First-principles data

At the DFT-r2SCAN level, Fe$_3$Pb$_2$Ge [P$\bar{6}$m2] shows a density of states within about 0.4 eV of the Fermi level of 0.505 states/eV per atom, a spin polarisation near the Fermi level of -9.71 % and a largest spin moment on one atom of 2.496 μB.